Calculated properties

Task: estimate the r2SCAN + spin-orbit coupling result for ScCo2B4 (Immm).
Answer: orbital moments (spins along [0 1 −0.42], Co) 0.041 μB and orbital moments (spins along a, Co) 0.024 μB

Task: estimate the HSE06 + spin-orbit coupling result for hole carriers in AlFeRuV (F-43m, No. 216).
Answer: Seebeck coefficient at 300 K (doping 1e+18 per cm³) 482 μV/K, Seebeck coefficient at 300 K (doping 1e+19 per cm³) 293 μV/K, Seebeck coefficient at 300 K (doping 1e+20 per cm³) 151 μV/K and Seebeck coefficient at 300 K (doping 1e+21 per cm³) 53 μV/K

Task: estimate the r2SCAN result for C4IrSr3 (C2/m, No. 12).
Answer: daylight through a 10 nm film 48 %

Q: What does r2SCAN + spin-orbit coupling give for BaNiRh2 (R-3m)?
A: The orbital moments (spins along c, Rh) is 0.030 μB and the orbital moments (spins along a, Rh) is 0.056 μB.